First-principles data

gaseous Ir(SiHCl2)(CO)2; ωB97X-D3(BJ); molecular dipole moment: 0.99 D
isolated neutral Mn–Sb diatomic system, lowest electronic state found, positive if the Sb end is positive; scalar-relativistic r²SCAN; electric dipole moment at an internuclear distance of 0.7 Å: 0.08 D; electric dipole moment at an internuclear distance of 0.8 Å: -2.94 D; electric dipole moment at an internuclear distance of 0.9 Å: -2.49 D; electric dipole moment at an internuclear distance of 1 Å: -2.96 D; electric dipole moment at an internuclear distance of 1.1 Å: -1.22 D; electric dipole moment at an internuclear distance of 1.2 Å: -1.03 D
isolated neutral S–Pb diatomic system, lowest electronic state found, positive if the Pb end is positive; scalar-relativistic r²SCAN; electric dipole moment at an internuclear distance of 0.3 Å: 4.19 D; electric dipole moment at an internuclear distance of 0.35 Å: 1.70 D; electric dipole moment at an internuclear distance of 0.4 Å: 2.32 D; electric dipole moment at an internuclear distance of 0.45 Å: 0.54 D; electric dipole moment at an internuclear distance of 0.5 Å: 0.95 D; electric dipole moment at an internuclear distance of 0.6 Å: -2.08 D
gaseous SF5, name: sulfur pentafluoride; ωB97M-V without VV10//ωB97X-D3(BJ); molecular dipole moment: 0.31 D
gaseous CH2CHI; PBE0-D3(BJ); permanent dipole moment: 1.32 D; HOMO eigenvalue: -7.10 eV; calculated HOMO/LUMO gap, ΔE(H-L): 6.37 eV; zero-point energy, E_ZPE: 109.7 kJ/mol; S°(298 K): 283 J/(mol K)
gaseous VOCl, name: chlorooxovanadium; ωB97M-V without VV10//ωB97X-D3(BJ); molecular dipole moment: 2.79 D
isolated neutral S–Cr diatomic system, lowest electronic state found, positive if the Cr end is positive; scalar-relativistic r²SCAN; electric dipole moment at an internuclear distance of 1.8 Å: 3.71 D; electric dipole moment at an internuclear distance of 2 Å: 4.58 D
gaseous RhCp(CO)2; PBE0-D3(BJ); dipole moment μ: 2.77 D; HOMO energy, E_HOMO: -6.05 eV; calculated HOMO-LUMO separation: 4.96 eV; E_ZPVE: 266.1 kJ/mol; S°(298 K): 407 J/(mol K); harmonic vibrational frequency of the most intense IR band: 2085 1/cm
an isolated pair of neutral F and Ne atoms, lowest electronic state found, positive if the Ne end is positive; scalar-relativistic r²SCAN; electric dipole moment at an internuclear distance of 0.3 Å: -0.80 D; electric dipole moment at an internuclear distance of 0.35 Å: -0.90 D; electric dipole moment at an internuclear distance of 0.4 Å: -0.35 D; electric dipole moment at an internuclear distance of 0.45 Å: -0.53 D; electric dipole moment at an internuclear distance of 0.5 Å: -0.83 D; electric dipole moment at an internuclear distance of 0.6 Å: -1.58 D
gaseous Cu(hfac)(vtms), name: (hexafluoroacetylacetonato)(vinyltrimethylsilane)copper; ωB97M-V without VV10//ωB97X-D3(BJ); molecular dipole moment: 3.88 D
gaseous TaF4I; PBE0-D3(BJ); dipole moment μ: 1.39 D; HOMO energy, E_HOMO: -8.75 eV; calculated HOMO-LUMO separation: 5.82 eV; E_ZPVE: 25.1 kJ/mol; S°(298 K): 389 J/(mol K); harmonic vibrational frequency of the most intense IR band: 660 1/cm
an isolated pair of neutral Cu and Mo atoms, lowest electronic state found, positive if the Mo end is positive; scalar-relativistic r²SCAN; electric dipole moment at an internuclear distance of 2.2 Å: 1.30 D
gaseous Ru(allyl)(cod), name: (allyl)(1,5-cyclooctadiene)ruthenium; ωB97M-V without VV10//ωB97X-D3(BJ); molecular dipole moment: 0.88 D
gaseous GeH3(NiPr2), name: (diisopropylamino)germane; ωB97M-V without VV10//ωB97X-D3(BJ); molecular dipole moment: 0.76 D
gaseous InMe(hfac), name: (hexafluoroacetylacetonato)(methyl)indium; ωB97M-V without VV10//ωB97X-D3(BJ); molecular dipole moment: 1.83 D
isolated neutral Rb–Ta diatomic system, lowest electronic state found, positive if the Ta end is positive; scalar-relativistic r²SCAN; electric dipole moment at an internuclear distance of 0.35 Å: -1.77 D; electric dipole moment at an internuclear distance of 0.4 Å: 0.05 D; electric dipole moment at an internuclear distance of 0.45 Å: 2.77 D; electric dipole moment at an internuclear distance of 0.5 Å: -2.47 D; electric dipole moment at an internuclear distance of 0.6 Å: -3.22 D; electric dipole moment at an internuclear distance of 0.7 Å: -2.80 D
gaseous SiF3OCHO; ωB97X-D3(BJ); molecular dipole moment: 2.16 D
gaseous PbCl4, name: lead tetrachloride; ωB97M-V without VV10//ωB97X-D3(BJ); molecular dipole moment: 0.02 D
gaseous Hf(OSiH2OSiH2OSiH2OSiH2Cl)CpCl2; ωB97X-D3(BJ); molecular dipole moment: 3.19 D
gaseous GeH3(OEt); PBE0-D3(BJ); dipole moment μ: 1.07 D; HOMO energy, E_HOMO: -7.69 eV; calculated HOMO-LUMO separation: 7.48 eV; E_ZPVE: 245.4 kJ/mol; S°(298 K): 335 J/(mol K); harmonic vibrational frequency of the most intense IR band: 2128 1/cm
gaseous CoH(NHSi(NH2)3)Cp(CO); ωB97X-D3(BJ); molecular dipole moment: 2.09 D
gaseous ZnEt2(NMe3), name: diethyl(trimethylamine)zinc; ωB97M-V without VV10//ωB97X-D3(BJ); molecular dipole moment: 4.03 D
gaseous GeH2(py), name: dihydrido(pyridine)germanium; ωB97M-V without VV10//ωB97X-D3(BJ); molecular dipole moment: 6.46 D
gaseous Hf(N(SiH3)2)(CH3O)2Cp; ωB97X-D3(BJ); molecular dipole moment: 2.88 D